DFT results

Calculations on the (201) face of FeSi-type rhodium silicide with r2SCAN yield a workfunction of 4.89 eV.
With HSE06, we obtain for BaMnB2O5 (P21/c) a computed minimum direct band gap of 4.26 eV and a computed band gap including spin-orbit coupling of 4.23 eV.
Calculations on a dilute F solute in Nb5C2 (C2/c) with r2SCAN yield an enthalpy of solution of F substituting for C of -2.55 eV, an E_sol(F_C) at the solubility limit of 1.68 eV and a relaxation volume of F on the C site of 1.4 Å³.
With r²SCANh, we obtain for LaSc17Ir6O36 (P1) a magnetic moment of 0.00 μB per atom.
With r2SCAN, we obtain for the (010) face of AgGePS (Pca2_1) an E_surf of 0.23 J/m2.
Calculations on NiRh4Ge2 (R-3m) with r2SCAN yield a ΔE_f of -0.40 eV atom⁻¹.
With r2SCAN, we obtain for neutral V_O in gasparite-(La) (lanthanum arsenate) (in the oxygen-rich limit) a defect formation enthalpy ΔH_f of 2.64 eV.
Calculations on AgZn2AlTe4 (I-42m) with G₀W₀@r²SCAN yield a computed G₀W₀ gap of 2.31 eV.